* amorphous HfO2 with 6.7 OH per nm², reaction HfCl4 → HfCl3* + Cl* at a full inhibitor layer of 1,2-ethanedithiol (bound by ethanedithiol + OH* → C2H5S2* + H2O; 3.3 per nm²), less one molecule per cell,, 1.19 nm² cell: r2SCAN+rVV10 (remark: not checked against measurements; one patch of a glass that a learned potential made; the inhibitors move aside, over an unknown barrier; the top may be a constrained point on the way into the layer) saddle-point energy relative to the isolated reactants -0.82 eV, change in transition-state energy due to the inhibitor (inhibited − uninhibited, most favorable site on each) 1.46 eV